Q: What does r2SCAN meta-GGA give for InGaZnO<sub>4</sub> (R3m) with [Ge_Ga] = 7.7×10²⁰ cm⁻³ (6.25% of all Ga sites) (crystal with Ga and Zn in separate layers, periodic array of neutral dopants, at the undoped r2SCAN lattice, site symmetry 3m) (remark: not checked against measurements)?
A: The average first-shell distance around germanium is 1.858 angstrom, the shortest bond length around Ge is 1.833 angstrom, the maximum nearest-neighbor (NN) distance d<sub>max</sub> of Ge is 1.906 angstrom, the distance of Ge from the ideal lattice position is 0.01 angstrom and the average first-shell distance around the replaced atom in the undoped lattice is 1.932 angstrom.

Task: estimate the r2SCAN meta-GGA result for 4H-SiC (P63mc) with Ge on 2.08% of the C sites (1.0×10²¹ cm⁻³) (periodic array of neutral dopants, site beside 4 Si (quasi-cubic), at the undoped r2SCAN lattice, site symmetry 3m) (remark: not checked against measurements; another form is close in energy, and other methods may prefer it).
Answer: average first-shell distance around germanium 2.163 angstrom, shortest bond length around Ge 2.162 angstrom, maximum nearest-neighbor (NN) distance d<sub>max</sub> of Ge 2.163 angstrom, distance of Ge from the ideal lattice position 0.02 angstrom, average first-shell distance around the replaced atom in the undoped lattice 1.887 angstrom and mean linear eigenstrain of the cell 0.562 %

Task: estimate the r2SCAN meta-GGA result for 4H-SiC (space group P6₃mc) with 0.781% of the C atoms replaced by Ge (3.8×10²⁰ cm⁻³) (periodic array of neutral dopants, site beside 4 Si (quasi-cubic), at the undoped r2SCAN lattice, site symmetry 3m) (remark: not checked against measurements; another form is close in energy, and other methods may prefer it).
Answer: average first-shell distance around germanium 2.163 angstrom, shortest bond length around Ge 2.162 angstrom, maximum nearest-neighbor (NN) distance d<sub>max</sub> of Ge 2.164 angstrom, distance of Ge from the ideal lattice position 0.02 angstrom, average first-shell distance around the replaced atom in the undoped lattice 1.887 angstrom and mean linear eigenstrain of the cell 0.210 %

Q: What does r2SCAN meta-GGA give for 3C-SiC (F-43m) with Ge on 6.25% of the Si sites (3.0×10²¹ cm⁻³) (periodic array of neutral dopants, at the undoped r2SCAN lattice, site symmetry -43m) (remark: not checked against measurements)?
A: The average first-shell distance around germanium is 1.956 angstrom, the distance of Ge from the ideal lattice position is 0.00 angstrom and the average first-shell distance around the replaced atom in the undoped lattice is 1.887 angstrom.

Task: estimate the r2SCAN meta-GGA result for 4H-SiC (P63mc) with Ge on 6.25% of the C sites (3.0×10²¹ cm⁻³) (periodic array of neutral dopants, site beside 4 Si (hexagonal), at the undoped r2SCAN lattice, site symmetry 3m) (remark: not checked against measurements; another form is close in energy, and other methods may prefer it).
Answer: average first-shell distance around germanium 2.118 angstrom, shortest bond length around Ge 2.108 angstrom, maximum nearest-neighbor (NN) distance d<sub>max</sub> of Ge 2.149 angstrom, distance of Ge from the ideal lattice position 0.04 angstrom, average first-shell distance around the replaced atom in the undoped lattice 1.886 angstrom and mean linear eigenstrain of the cell 1.790 %

Task: estimate the r2SCAN meta-GGA result for 4H-SiC (space group P6₃mc) with 0.781% of the Si atoms replaced by Ge (3.8×10²⁰ cm⁻³) (periodic array of neutral dopants, site beside 4 C (hexagonal), at the undoped r2SCAN lattice, site symmetry 3m) (remark: not checked against measurements; another form is close in energy, and other methods may prefer it).
Answer: average first-shell distance around germanium 1.959 angstrom, shortest bond length around Ge 1.957 angstrom, maximum nearest-neighbor (NN) distance d<sub>max</sub> of Ge 1.966 angstrom, distance of Ge from the ideal lattice position 0.00 angstrom, average first-shell distance around the replaced atom in the undoped lattice 1.888 angstrom and mean linear eigenstrain of the cell 0.038 %